First-principles data

Crystal, System, Theory, Remark, Result
O vacancy plus added NH near the interface between amorphous SiO2 and the amorphous InGaZnO4 beneath it, "z = 6.4 Å into amorphous InGaZnO4, with z = 0 at interface 1", r²SCAN, one site in one model; a nearby site is lower; a lower state of another sort isn't counted; a lower structure may be missing; the passivant doesn't stay bonded at the defect; includes a wider rearrangement of the stack; an unsure charge correction; not checked against measurements, "passivation reaction energy (negative if exothermic) exchanging atoms with N2 molecules and H2 molecules, Fermi level at mid-gap of amorphous InGaZnO4 0.09 eV; energy change on passivating with NH3 and liberating H2 (negative if exothermic), E_F at mid-gap of amorphous InGaZnO4 1.08 eV"
O vacancy plus added NH near the interface between amorphous HfO2 and the amorphous In2O3 beneath it, "z = 2.4 Å into amorphous In2O3, with z = 0 at interface 1", r²SCAN, one site in one model; a lower structure may be missing; the passivant doesn't stay bonded at the defect; includes a wider rearrangement of the stack; not checked against measurements, "passivation reaction energy (negative if exothermic) exchanging atoms with N2 molecules and H2 molecules, Fermi level at mid-gap of amorphous In2O3 1.44 eV; energy change on passivating with NH3 and liberating H2 (negative if exothermic), E_F at mid-gap of amorphous In2O3 2.43 eV"
model 3 of the SiO2/Si(001) interface, "Si dangling bond (backed by three Si, a centre of the Pb family) with added NH2 near the interface, distance from interface 1 into the Si: 0.9 Å", r²SCAN, "one site in one model; the site was built around H, so may be tight; a lower structure may be missing; not checked against measurements", "passivation reaction energy (negative if exothermic) exchanging atoms with N2 molecules and H2 molecules (Fermi level at mid-gap of Si) -2.23 eV; energy change on passivation by NH3, giving off 1/2 H2, with the Fermi level at the centre of the silicon band gap (negative if energy is released) -1.24 eV"